First-principles data

- clean Ge(100)-p(2×2) with buckled dimers, surface Ge atom (bonded to 3 Ge, and to C of the adsorbate; 0.4 Å below the adsorbate-free surface's top heavy atom) beside reacted Pt(MeCp)Me3 (split into C8H13Pt (on Ge) and CH3 (on Ge)), coverage 0.78 per nm²: r2SCAN on r2SCAN+rVV10 geometries (remark: other products may be lower) ground-state QTAIM charge of Ge 0.35 e, Bader charge on Ge in the core-hole state, including the charge of the hole 0.05 e